First-principles data

1. tetragonal ordered Cs₀.₅K₀.₅MgSb₀.₇₅As₀.₂₅ in I4mm, #107: SCAN calculated smallest direct gap 1.437 eV